When interstitial H in a-InGaZnO4 at a reduced density of 5.24 g/cm³ is calculated with HSE06 (relaxed in HSE06) (remark: a learned potential made the glass; not checked against measurements; leaves out levels buried in the valence band; some of its traps are shallow in r2SCAN, and may ionise in a larger cell), the standard deviation over sites of the filled Kohn-Sham defect level (charge -1, as a hydroxyl beside two trapped electrons) is 0.39 eV.
We ran DFT (r2SCAN) on one H substituting for O in amorphous In-Ga-Zn oxide (In:Ga:Zn = 1:4:1) (remark: a learned potential made the glass; not checked against measurements; leaves out levels buried in the valence band; some of its traps are shallow in r2SCAN, and may ionise in a larger cell) and found that its std. dev. over sites of the occupied defect KS level, charge -1 is 0.39 eV.
When V_O defect in amorphous Ga-Zn oxide, Ga/Zn = 2/1 is calculated with hybrid DFT (HSE06) (remark: a learned potential made the glass; probably too shallow; leaves out levels buried in the valence band), the std. dev. over sites of the occupied defect KS level, charge 0 is 0.37 eV.
We ran hybrid DFT (HSE06) on amorphous gallium zinc oxide (Ga:Zn = 1:2 in atomic ratio) with interstitial hydrogen (remark: a learned potential made the glass; not checked against measurements; leaves out levels buried in the valence band; some of its traps are shallow in r2SCAN, and may ionise in a larger cell) and found that its standard deviation over sites of the filled Kohn-Sham defect level (charge -1, as a hydroxyl beside two trapped electrons) is 0.44 eV.
When one H substituting for O in amorphous In-Ga-Zn oxide (In:Ga:Zn = 2:3:1) is calculated with HISS (remark: a learned potential made the glass; not checked against measurements; leaves out levels buried in the valence band; some of its traps are shallow in r2SCAN, and may ionise in a larger cell), the std. dev. over sites of the occupied defect KS level, charge -1 is 0.48 eV.
We ran HSE06 (relaxed in HSE06) on an H-occupied O vacancy in amorphous In-Ga oxide with In:Ga = 1:1 (remark: a learned potential made the glass; not checked against measurements; leaves out levels buried in the valence band; some of its traps are shallow in r2SCAN, and may ionise in a larger cell) and found that its std. dev. over sites of the occupied defect KS level, charge -1 is 0.39 eV.
When V_O defect in amorphous In-Zn oxide, In/Zn = 2/1 is calculated with HISS (remark: a learned potential made the glass; leaves out levels buried in the valence band; some of its traps are shallow in r2SCAN, and may ionise in a larger cell), the std. dev. over sites of the occupied defect KS level, charge 0 is 0.42 eV.
We ran HSE06 (relaxed in HSE06) on amorphous indium gallium oxide (In:Ga = 1:5 in atomic ratio) with interstitial hydrogen (remark: a learned potential made the glass; not checked against measurements; leaves out levels buried in the valence band; some of its traps are shallow in r2SCAN, and may ionise in a larger cell) and found that its standard deviation over sites of the filled Kohn-Sham defect level (charge -1, as a hydroxyl beside two trapped electrons) is 0.33 eV.
When oxygen vacancy in amorphous indium–gallium–zinc oxide (In:Ga:Zn atomic ratio 1:1:4) is calculated with hybrid DFT (HSE06) (remark: a learned potential made the glass; probably too shallow; leaves out levels buried in the valence band; some of its traps are shallow in r2SCAN, and may ionise in a larger cell), the std. dev. over sites of the occupied defect KS level, charge 0 is 0.40 eV.
We ran hybrid DFT (HSE06) on oxygen vacancy in amorphous indium–gallium–zinc oxide (In:Ga:Zn atomic ratio 3:1:2) (remark: a learned potential made the glass; probably too shallow; leaves out levels buried in the valence band; some of its traps are shallow in r2SCAN, and may ionise in a larger cell) and found that its std. dev. over sites of the occupied defect KS level, charge 0 is 0.40 eV.
We ran HISS on amorphous gallium zinc oxide (Ga:Zn = 1:1 in atomic ratio) with interstitial hydrogen (remark: a learned potential made the glass; not checked against measurements; leaves out levels buried in the valence band; some of its traps are shallow in r2SCAN, and may ionise in a larger cell) and found that its standard deviation over sites of the filled Kohn-Sham defect level (charge -1, as a hydroxyl beside two trapped electrons) is 0.45 eV.
When V_O defect in amorphous In-Zn oxide, In/Zn = 1/5 is calculated with DD-PBE0 (remark: a learned potential made the glass; may be too deep; leaves out levels buried in the valence band; some of its traps are shallow in r2SCAN, and may ionise in a larger cell), the std. dev. over sites of the occupied defect KS level, charge 0 is 0.40 eV.
When an O vacancy holding one H in amorphous Ga-Zn oxide (Ga:Zn = 1:5) is calculated with HISS (remark: a learned potential made the glass; not checked against measurements; leaves out levels buried in the valence band; some of its traps are shallow in r2SCAN, and may ionise in a larger cell), the std. dev. over sites of the occupied defect KS level, charge -1 is 0.55 eV.
We ran DD-PBE0 on one H substituting for O in amorphous In-Sn-Zn oxide (In:Sn:Zn = 3:1:2) (remark: a learned potential made the glass; not checked against measurements; leaves out levels buried in the valence band; some of its traps are shallow in r2SCAN, and may ionise in a larger cell) and found that its std. dev. over sites of the occupied defect KS level, charge -1 is 0.31 eV.
We ran DD-PBE0 on V_O defect in amorphous In-Ga oxide, In/Ga = 2/1 (remark: a learned potential made the glass; may be too deep; leaves out levels buried in the valence band; some of its traps are shallow in r2SCAN, and may ionise in a larger cell) and found that its std. dev. over sites of the occupied defect KS level, charge 0 is 0.43 eV.
We ran DD-PBE0 on interstitial H in amorphous In-Ga-Zn-O with an In:Ga:Zn atomic ratio of 5:1:6 (remark: a learned potential made the glass; not checked against measurements; leaves out levels buried in the valence band; some of its traps are shallow in r2SCAN, and may ionise in a larger cell) and found that its standard deviation over sites of the filled Kohn-Sham defect level (charge -1, as a hydroxyl beside two trapped electrons) is 0.33 eV.